Computed values

Crystal	System	Method	Mo-Ge distance at the transition state (a bond that the reaction forms) [Å]	Cl-Ge distance at the transition state (a bond that the reaction forms) [Å]	Mo-Cl distance at the transition state (a bond that the reaction breaks) [Å]	Lower bound on the transition state's imaginary frequency [cm-1]
adsorbate-free Ge(100) reconstructed p(2×2) with buckled dimers	reaction MoO2Cl2 → MoO2Cl* + Cl* (dissociative adsorption), surface cell area 1.28 nm²	r2SCAN+rVV10	2.59	2.40	2.72	59